Simulation summary

| crystal | space group | case | theory | volume [Å³/atom] |
|---|---|---|---|---|
| Al2 B1 In2 N5 | No. 160 | - | GGA-PBE | 11.8 |
| Hg4Zn4S7Se | P3m1 | -1.5% uniaxial strain along [0001] | GGA-PBE | 23.7 |
| HfNbO4 | P-4m2 | at 3 GPa | GGA-PBE | 10.8 |
| Bi1 Ni1 O3 | No. 161 | +3% equibiaxial strain in (112̄0) | GGA-PBE | 12.2 |